DFT results

Q: What does DFT-r2SCAN give for a S–As defect pair (S(C)–As(Si)) in 4H-carborundum [P6_3mc] (4H polytype, charge +1, C3v symmetry, atom: the defect's S, with 3 Si and 1 As as neighbours)?
A: The largest principal self-force constant with all other atoms frozen is 21.2 eV/Å², the intermediate principal value of the onsite force-constant tensor Φii (all other atoms clamped) is 21.0 eV/Å² and the minimum principal value of the onsite force-constant tensor Φii (all other atoms clamped) is 14.2 eV/Å².